r²SCAN gives IrO2 (P42/mnm) (rutile-type structure, in shear on (110) along [001], other stresses relaxed) a separation of the iridium–oxygen neighbours most extended by the load when sheared to 0% strain of 1.958 Å, a separation of the iridium–oxygen neighbours most extended by the load when sheared to 1.4% strain of 1.959 Å, a separation of the iridium–oxygen neighbours most extended by the load when sheared to 3.5% strain of 1.961 Å, a separation of the iridium–oxygen neighbours most extended by the load when sheared to 7% strain of 1.967 Å, a separation of the iridium–oxygen neighbours most extended by the load when sheared to 10.5% strain of 1.978 Å and a separation of the iridium–oxygen neighbours most extended by the load when sheared to 14% strain of 1.993 Å.